Computed values

We ran r²SCAN on Zr4BiAsP2 in P-6m2 and found that its ⟨V_Bader⟩(Zr) is 14.6 Å³, its ⟨V_Bader⟩(Bi) is 32.7 Å³, its ⟨V_Bader⟩(As) is 26.9 Å³ and its ⟨V_Bader⟩(P) is 23.9 Å³.